First-principles data

1. TlY2CuS4 (Cmcm): GGA-PBEsol formation enthalpy -1.51 eV atom⁻¹
2. tetragonal ordered Ba0.5Ca0.5HfO3 (P4/mmm, no. 123): GGA-PBE (remark: doubtful) formation enthalpy -3.32 eV atom⁻¹